BaBe2Sb2 (I4/mmm) was studied in DFT (PBEsol) (remark: without LO-TO splitting), where its highest optical phonon frequency at Γ equals 450 cm^-1.

When BiVO4 (I41/a) is measured, a = 5.147, c = 11.722 Å (tetragonal scheelite type). When BiVO4 (pucherite, Pbcn) is measured, the density is 6.63 g/cm³ (calculated from unit cell, X-ray). tetragonal scheelite BiVO4 (I41/a) was studied in r2SCAN meta-GGA, where its a-axis lattice constant equals 5.121 Å, its unit-cell parameter c equals 11.62 Å, its mass density equals 7.058 g/cm³, its average nearest-neighbor distance ⟨dNN⟩ equals 1.841 Å and its average nearest-neighbor distance around V (CN = 4) equals 1.723 Å.

BeCd2Te4Zn (R3m) was studied in SG4, where its calculated band gap equals 0.99 eV.

In the lab, O5V2 (Pmmn) shows a band gap of 2.17 eV (n-type, bulk oxide). Within r²SCAN+rVV10, shcherbinaite (O5V2) ((100) biaxial strain, ε∥ = +3%, ε⊥ = 0) is found to have a calculated band gap of 2.16 eV.

Within DFT-LDA, Al2N4ScY (C2/m) is found to have a calculated Eg^dir of 1.551 eV.

Within DFT (PBEsol), ordered In0.5Ga0.5S (Pmn21) ([010] axis strained uniaxially by -0.8%) (remark: doubtful: it relaxed to a cell whose proportions differ from the given one's by over 8%) is found to have a lowest ω_opt(Γ) (< 0 if imaginary) of 50.60 cm^-1, a lattice thermal conductivity at 300 K, averaged over x, y and z of 4.955 W/m-K and an average lattice thermal conductivity of the isotopically pure crystal at 300 K of 4.987 W/m-K.

Within WC, Ta4GaZnC2 (P-6m2) is found to have a density of states within about 0.2 eV of the Fermi energy of 0.357 states/eV per atom.

ordered GaSe0.75S1.25 (P1) ((001) plane strained biaxially by -2.4%) was studied in DD-RSH-CAM, where its calculated Eg^dir equals 2.232 eV.

Within GFN1-xTB (tight binding), CoSi (Pnma) ([010] axis strained uniaxially by -0.5%) (remark: doubtful: it relaxed to a cell whose proportions differ from the given one's by over 8%) is found to have an atomic volume of 12.5 Å^3/atom.

Within r²SCAN+SOC, AuPdScSn (F-43m) is found to have an E_f of -0.74 eV atom⁻¹.

PdPtRhTa (I-4m2) was studied in HSE06 hybrid DFT, where its calculated band gap equals 0.00 eV.

CaPPt (P63/mmc) was studied in DFT (PBEsol), where its ρλ perpendicular to the c-axis equals 9.368 10⁻¹⁶ Ω m², its ρλ along the c-axis equals 65.91 10⁻¹⁶ Ω m², its νH equals 0.329, its polycrystalline longitudinal elastic wave velocity vl equals 4.502 km/s, its aggregate shear-wave velocity VS equals 2.271 km/s and its Debye temperature from elastic constants equals 281.3 K.

Al2In2N3P (P3m1) was studied in r²SCAN+SOC, where its density of states within about 0.2 eV of the Fermi energy equals 0.133 states/eV per atom.

Within DFT (PBEsol), Ca4GaSn (P4/mmm) is found to have a lowest ω_opt(Γ) (< 0 if imaginary) of 74.56 cm^-1.

Within r2SCAN meta-GGA, Rh3V2 (Immm) (remark: without LO-TO splitting) is found to have a highest optical phonon frequency at Γ of 271 cm^-1.

IrO4Pt (Cmmm) was studied in HSE06 hybrid DFT, where its atomic volume equals 10.6 Å^3/atom.

LiSrP (P4/nmm) was studied in DFT (PBEsol), where its Debye temperature from elastic constants equals 380.2 K.

Cu2IrZn3Zr3 (P-62m) was studied in r2SCAN meta-GGA, where its density of states within about 0.2 eV of the Fermi energy equals 0.700 states/eV per atom.

Al2Fe3Pb (P-3m1) was studied in PET-OMat-S (machine-learned potential), where its lowest ω_opt(Γ) (< 0 if imaginary) equals 133.3 cm^-1.

Within HSE06 hybrid DFT, ordered Zn0.5Cd0.5P2 (Pc) (applied [010]–[001] shear of +3%) is found to have a calculated band gap of 2.13 eV.

AlNiP (P4/nmm) was studied in DFT (PBEsol), where its E_f equals -0.49 eV atom⁻¹.

Within r2SCAN meta-GGA, Al6Hf2Zr (P6/mmm) is found to have a density of states within about 0.2 eV of the Fermi energy of 0.417 states/eV per atom.

FPrS (P4/nmm) was studied in DFT (PBEsol), where its largest on-site spin moment equals 1.925 Bohr magnetons.

SnGeS4 (Cmmm) was studied in SevenNet-0 (machine-learned potential), where its lowest ω_opt(Γ) (< 0 if imaginary) equals -68.05 cm^-1.